DFT results

[r²SCAN] BaTi(PO4)2 (P-3m1): formation energy from the elements = -2.95 eV per atom